First-principles data

According to DFT-HSE06, C_S in zinc blende ZnS (space group F-43m) (remark: this charge state isn't settled) has a C–Zn nearest-neighbour bond length for charge 0 of 2.04 Å, an off-center distance of the C dopant, charge state 0 of 0.09 Å, a C–Zn nearest-neighbour bond length for charge -1 of 1.98 Å and an off-center distance of the C dopant, charge state -1 of 0.09 Å.